Computed values

r2SCAN+rVV10 predicts that In$_2$Se$_2$S (space group I4$_1$/amd) has a ρ of 5.23 g/cm^3, a formation energy with respect to competing phases of 21 meV atom⁻¹ and a crystal binding energy relative to isolated atoms of 3.44 eV per atom.

r²SCAN gives Fe$_3$Co$_4$Al intermetallic (space group P4/mmm) a ρ of 7.81 g/cm^3, a formation energy with respect to competing phases of -2 meV atom⁻¹, a crystal binding energy relative to isolated atoms of 4.87 eV per atom and a DOS at the Fermi level of 0.18 per eV per atom.

r²SCAN gives C15 CaPt2 (space group Fd-3m) a ρ of 12.76 g/cm^3, a formation energy with respect to competing phases of -99 meV atom⁻¹, a crystal binding energy relative to isolated atoms of 5.51 eV per atom and a DOS at the Fermi level of 0.68 per eV per atom.

r²SCAN predicts that the sodium nickel telluride NaNi$_2$Te$_3$ (space group P6$_3$/mmc) has a ρ of 6.42 g/cm^3, a crystal binding energy relative to isolated atoms of 3.24 eV per atom and a DOS at the Fermi level of 0.466 per eV per atom.

r2SCAN+rVV10 gives Cu2MgGeSe4 (space group Pmn21) a ρ of 5.02 g/cm^3, a formation energy with respect to competing phases of 27 meV atom⁻¹ and a crystal binding energy relative to isolated atoms of 3.68 eV per atom.

r2SCAN+rVV10 gives the indium gallium selenide InGa$_3$Se$_5$ (space group P3m1) a ρ of 5.30 g/cm^3, a formation energy with respect to competing phases of 23 meV atom⁻¹ and a crystal binding energy relative to isolated atoms of 3.47 eV per atom.

r²SCAN gives Ag5Au4Al (space group P4/m) a ρ of 13.16 g/cm^3, a formation energy with respect to competing phases of 30 meV atom⁻¹, a crystal binding energy relative to isolated atoms of 3.28 eV per atom and a DOS at the Fermi level of 0.27 per eV per atom.

r²SCAN predicts that ZnSrPF (space group P4/nmm) has a ρ of 4.65 g/cm^3, a formation energy with respect to competing phases of -8 meV atom⁻¹ and a crystal binding energy relative to isolated atoms of 4.00 eV per atom.

r²SCAN predicts that the lead zirconium titanium oxide Pb$_4$Zr$_3$TiO$_{12}$ (space group Pm) has a ρ of 7.84 g/cm^3, a formation energy with respect to competing phases of 31 meV atom⁻¹ and a crystal binding energy relative to isolated atoms of 6.02 eV per atom.

r²SCAN gives the zirconium niobium nitride ZrNbN$_2$ (space group P4/nmm) a ρ of 7.71 g/cm^3, a formation energy with respect to competing phases of 126 meV atom⁻¹, a crystal binding energy relative to isolated atoms of 6.94 eV per atom and a DOS at the Fermi level of 0.37 per eV per atom.

r²SCAN predicts that the barium magnesium boride BaMg$_{30}$B$_{42}$ (space group P31m) has a ρ of 2.47 g/cm^3, a formation energy with respect to competing phases of 38 meV atom⁻¹, a crystal binding energy relative to isolated atoms of 4.44 eV per atom and a DOS at the Fermi level of 0.28 per eV per atom.

r2SCAN+rVV10 predicts that the magnesium hafnium titanium nitride Mg$_4$HfTi$_3$N$_8$ (space group P2/m) has a ρ of 5.47 g/cm^3, a formation energy with respect to competing phases of 19 meV atom⁻¹ and a crystal binding energy relative to isolated atoms of 5.83 eV per atom.

r²SCAN gives ErPt2Al3 (space group P6/mmm) a ρ of 10.20 g/cm^3, a formation energy with respect to competing phases of -20 meV atom⁻¹ and a DOS at the Fermi level of 0.30 per eV per atom.

r²SCAN predicts that La2OTe2 (space group C2/m) has a ρ of 5.98 g/cm^3, a formation energy with respect to competing phases of 88 meV atom⁻¹ and a crystal binding energy relative to isolated atoms of 5.55 eV per atom.

vdW-DF3-opt2 gives GaO$_2$H$_2$F (space group P2$_1$2$_1$2$_1$) a ρ of 4.15 g/cm^3 and a formation energy with respect to competing phases of -11 meV atom⁻¹.

r²SCAN gives Zr2GeSiSe2 (space group P21/m) a ρ of 6.43 g/cm^3, a formation energy with respect to competing phases of 1 meV atom⁻¹, a crystal binding energy relative to isolated atoms of 5.35 eV per atom and a DOS at the Fermi level of 0.10 per eV per atom.